Compound	Space group	Case	Method	Remark	Result
CuZn	#166	+2.25% equibiaxial strain in (0001), other strain components zero	DFT-PBEsol	-	D(E) averaged from about 0.2 eV below to about 0.2 eV above E_F 0.281 states/eV per atom; ⟨σ_∥⟩ (tension positive) 6.100 GPa
FeCoNiPb	F-43m	-	PET-OMat-S (machine-learned potential)	without LO-TO splitting	highest phonon wavenumber at q = 0 (without LO–TO splitting) 180 cm⁻¹
AsBInSb	#160	-	PET-OMAD-S (machine-learned potential)	-	G_H 36.18 GPa; VRH-averaged elastic modulus E 92.06 GPa; elastic stiffness coefficient c11 112.6 GPa; elastic stiffness coefficient c12 39.36 GPa; elastic stiffness coefficient c13 37.69 GPa; elastic stiffness coefficient c33 158.1 GPa
HfMn2	#194	under biaxial strain of +1% in the (11-20) plane	PET-MAD-S 1.6 (machine-learned potential)	-	energy relative to the unstrained structure 1.410 meV atom⁻¹; ⟨σ_∥⟩ (tension positive) 1.792 GPa
GePbS2Se2	-	two-dimensional structure	DFT-PBE	-	average distance from each atom to its closest neighbor 2.560 Å; distance between the outermost atomic planes 3.369 Å; a-axis lattice constant 3.600 Å; lattice parameter b 6.666 Å; average of the 6 shortest interatomic distances from the Pb site 2.803 Å
Al4AsGaP4	#160	P = 8 GPa	r2SCAN+D4	-	electron effective mass m* 0.31 mₑ
InGa3P4	R3m	-2.4% uniaxial strain along [1-100]	DFT-PBE	-	a-axis lattice constant 3.907 Å; unit-cell edge length c 39.18 Å; mass density 4.241 g/cm^3; average distance from each atom to its closest neighbor 2.394 Å; shortest P nearest-neighbour distance 2.370 Å; longest center-to-vertex distance in the P coordination polyhedron 2.567 Å
alpha-MoSi2	-	+1.6% strain applied along the [110] axis	PBEsol+SOC	-	D(E) averaged from about 0.2 eV below to about 0.2 eV above E_F 0.087 states/eV per atom
Al3As2InP2	#156	in the unit cell of GaAl3P2As2	DFT-HSE06	-	theoretical minimum vertical band gap 1.798 eV
Al2AsGaSb2	#44	-	DFT-PBE	without LO-TO splitting	highest phonon wavenumber at q = 0 (without LO–TO splitting) 335 cm⁻¹
AlBaGe	#187	under biaxial strain of +1.5% in the (0001) plane	DFT-PBE	-	volume per atom 29.3 Å³/atom
Al3Mn2Y	#191	-	MS2	-	D(E) averaged from about 0.4 eV below to about 0.4 eV above E_F 0.592 states/eV per atom; spin polarisation of the electronic states near the Fermi level -22.85 %; largest on-site spin moment 2.942 μ_B